Relaxed structures from a DFT study of the reaction O-H* + Ta(NMe2)5 → O-Ta(NMe2)4* + HNMe2 (first ligand exchange) on hydroxylated β-Ga2O3(010), with 5.8 terminal OH and 5.8 bridging OH per nm²

They can include metastable forms and reference structures, such as a clean host or a free molecule. Learned potentials proposed many of the starting structures, and made any amorphous part.

A slab (C8Ga48H55N4O88Ta), relaxed in r2SCAN+rVV10 with the first 64 atoms held:
204
Lattice="11.595 0 0 -2.9132 11.8541 0 0 0 30" pbc="T T F"
H 0.086 2.013 6
H 5.876 2.017 6.003
H 3.481 5.823 6.08
H 9.279 5.826 6.08
H 0.776 6.104 6.14
H 6.575 6.106 6.142
H 3.143 9.469 6.338
H 8.938 9.467 6.337
O 2.661 6.245 6.366
O 8.458 6.245 6.366
O -0.102 5.953 6.536
O 5.697 5.956 6.538
O 2.764 10.25 6.752
O 8.56 10.249 6.75
O -0.211 1.915 6.909
O 5.583 1.913 6.912
H -0.789 7.461 7.334
H 5.008 7.463 7.335
H 4.661 0.448 7.402
H 10.461 0.448 7.402
H -1.98 11.414 7.382
H 3.818 11.414 7.382
H 4.384 3.201 7.571
H 10.173 3.206 7.567
Ga 0.117 4.928 8.009
Ga 5.914 4.929 8.009
Ga 2.827 6.977 7.999
Ga 8.624 6.977 8
O 1.466 0.061 8.066
O 7.262 0.062 8.067
O -1.32 7.886 8.054
O 4.476 7.888 8.054
O 1.3 11.826 8.138
O 7.098 11.827 8.137
O 1.547 3.789 8.156
O 7.344 3.789 8.156
O 4.306 3.982 8.152
O 10.102 3.982 8.155
O 1.374 8.075 8.206
O 7.172 8.075 8.206
Ga 1.709 9.922 8.244
Ga 7.506 9.922 8.244
Ga 1.116 1.959 8.26
Ga 6.912 1.959 8.261
Ga 2.921 4.041 9.534
Ga 8.717 4.042 9.535
Ga 4.236 1.048 9.644
Ga 10.034 1.049 9.644
O 2.686 2.036 9.598
O 8.483 2.036 9.598
O 0.06 5.902 9.586
O 5.857 5.903 9.587
O 2.857 5.961 9.554
O 8.654 5.961 9.554
Ga -0.03 7.827 9.558
Ga 5.768 7.827 9.558
O 0.17 9.834 9.603
O 5.967 9.835 9.604
Ga -1.381 10.825 9.586
Ga 4.416 10.825 9.586
O 2.834 9.941 9.747
O 8.632 9.941 9.747
O 0.026 1.931 9.768
O 5.823 1.93 9.769
O 4.15 3.981 11.049
O 9.952 3.969 11.042
O -1.289 7.882 11.033
O 4.503 7.872 11.039
O 1.539 3.845 11.141
O 7.34 3.841 11.132
Ga -0.036 4.837 11.067
Ga 5.765 4.838 11.065
Ga 2.898 6.996 11.078
Ga 8.699 7.007 11.068
O 1.336 8.018 11.138
O 7.131 8.011 11.139
O 4.273 0.052 11.191
O 10.077 0.051 11.191
Ga 1.322 1.868 11.228
Ga 7.127 1.863 11.216
Ga 1.557 9.997 11.212
Ga 7.342 9.993 11.231
O -1.401 11.82 11.156
O 4.396 11.812 11.16
Ga 2.978 4.042 12.559
Ga 8.791 4.032 12.551
O 0.052 5.906 12.562
O 5.848 5.899 12.566
O 8.615 5.948 12.576
O 2.806 5.958 12.605
Ga -0.116 7.824 12.552
Ga 5.676 7.831 12.562
O 0.093 9.812 12.647
O 5.893 9.792 12.641
Ga 10.149 1.044 12.746
Ga 4.346 1.07 12.731
O 5.967 1.923 12.739
O 8.577 2.049 12.664
O 2.767 2.068 12.669
O 8.51 9.947 12.748
O 2.71 9.955 12.749
Ga -1.479 10.823 12.716
Ga 4.339 10.802 12.716
O 0.162 1.924 12.762
O 4.269 3.998 14.004
O 10.108 4.008 13.995
O -1.416 7.84 13.978
O 4.396 7.835 14.021
Ga 0.078 4.937 14.101
Ga 5.874 4.856 14.061
Ga 8.6 6.946 14.116
Ga 2.799 6.983 14.138
O 1.239 7.955 14.142
Ga 7.213 1.893 14.246
O 1.605 3.912 14.214
O 7.445 3.892 14.15
O 7.055 7.941 14.169
Ga 1.424 9.964 14.218
O 4.27 0.042 14.262
O 10.058 0.018 14.27
Ga 1.382 1.891 14.278
Ga 7.364 9.943 14.34
O -1.426 11.841 14.26
O 4.362 11.827 14.278
Ga 3.187 4.008 15.518
Ga 9.002 4 15.488
Ga 5.55 7.816 15.503
Ga -0.353 7.885 15.517
O 5.808 2.008 15.607
O 8.592 2.162 15.64
O 5.914 5.898 15.577
O 0.107 6.012 15.628
O 0.06 9.707 15.613
O 5.825 9.679 15.586
O 2.752 2.174 15.655
O 2.863 5.917 15.689
O 8.642 5.877 15.652
O 2.761 9.854 15.702
Ga 4.201 1.055 15.802
O 0.001 1.883 15.778
O 8.56 9.889 15.793
Ga -1.458 10.78 15.809
Ga 4.398 10.769 15.791
Ga 9.956 0.96 15.851
H -0.149 2.742 16.227
H 5.78 2.761 16.223
H 5.458 5.448 16.322
H -0.375 5.49 16.319
H 9.171 6.431 16.321
H 3.399 6.393 16.374
H 2.213 10.129 16.458
O 10.373 4.102 16.805
O 4.487 4.04 16.892
O -1.573 7.644 16.915
H 9.391 8.384 16.854
H 7.473 10.817 16.885
O 4.605 7.514 17.047
O 6.934 11.58 17.226
O 4.515 0.15 17.342
H 1.407 0.754 17.253
O -1.107 11.733 17.327
O 4.262 11.696 17.406
H 6.22 0.045 17.563
H 4.607 8.302 17.611
H 10.078 4.148 17.718
H 0.713 11.772 17.68
H 4.165 4.026 17.796
H 8.031 3.188 17.856
H 2.851 8.724 18.249
H 7.686 9.378 18.235
H 10.772 2.409 18.373
H 6.897 2.203 18.763
C 7.903 2.63 18.798
H -2.537 10.334 18.823
H 2.624 10.405 18.765
N 8.887 1.594 18.963
C 3.114 9.466 19.015
C 8.155 9.793 19.129
Ta 5.604 11.446 19.081
N 4.565 9.624 19.166
C 10.22 2.086 19.264
H 7.93 3.366 19.617
H 4.661 7.545 19.558
H 10.824 1.308 19.732
H 8.455 8.948 19.76
H 6.151 8.426 19.897
C 5.067 8.487 19.945
H 2.657 9.102 19.945
N 7.236 10.659 19.861
H 10.183 2.945 19.955
N 7.634 0.083 20.833
H 4.776 8.552 21.004
H 8.622 1.932 21.167
H 3.585 10.186 21.19
C 7.662 10.79 21.244
H 8.706 11.129 21.289
C 7.855 1.305 21.603
H 6.927 1.885 21.693
C 3.878 11.1 21.679
H 7.611 9.822 21.762
H 7.043 11.505 21.781
H 2.968 11.646 21.963
H 8.163 1.048 22.625
H 4.398 10.846 22.613
